First-principles data

When a C atom occupying an O lattice site neighboring a Mg atom occupying a Hf lattice site in ferroelectric orthorhombic hafnium(IV) oxide (charge +2, at a 3-fold site of O, C1 symmetry, local vibrational mode: the highest of 3, mainly a stretch of O-C) is calculated with DFT-r2SCAN (remark: its lab check passed, but had no case like this), the harmonic vibrational frequency shift on substituting ¹³C for the defect's ¹²C is -31.3 cm-1 and the harmonic isotopic shift on replacing ¹⁶O with ¹⁸O at a site 1.30 Å from the defect's C is -23.5 cm-1.
We ran RPBE//rev-vdW-DF2 on the reaction TiCpCl3(g) + 11/6 (CH3)2NNH2(g) → TiN(s) + CpH(g) + 11/6 CH3NCH2(g) + 1/6 N2(g) + 3 HCl(g) + 1/2 NH3(g) (remark: this method missed its lab check, putting depositions too far uphill) and found that its reaction energy without zero-point or thermal corrections is 1.35 eV, its reaction free energy at 200 °C with each gas at 1 bar is -1.71 eV, its reaction free energy at 300 °C with each gas at 1 bar is -2.23 eV and its reaction free energy at 400 °C with each gas at 1 bar is -2.76 eV.